* AlN(101̄0) with 1 ML of NH₂ on Al and 1 ML of H on N (1 ML = one per top-layer atom of that element), W atom (bonded to 6 F, and to N of the surface) of intact adsorbed WF6, coverage 1.08 per nm²: r2SCAN ΔSCF on r2SCAN+rVV10 geometries (remark: not checked against measurements; at best metastable, as a reacted form is lower; a bond of the surface opens; less sure for a transition metal in a compound) initial-state component of the W 4f7/2 binding energy shift with respect to W coordinated by 6 F atoms in gaseous WF₆ -3.40 eV
* hydroxylated m-HfO₂(1̄11) slab with 2.3 singly coordinated and 2.3 bridge-bonded OH groups per nm² of surface, W atom (in Cl5W; bonded to 5 Cl, and to O of the surface) of reacted WCl6 (split into Cl5W (on Hf and O) and Cl (on Hf)), coverage 0.76 per nm²: r2SCAN ΔSCF on r2SCAN+rVV10 geometries (remark: not checked against measurements; other products may be lower; less sure for a transition metal in a compound) initial-state component of the W 4f7/2 binding energy shift with respect to W coordinated by 6 Cl atoms in gaseous WCl₆ -0.82 eV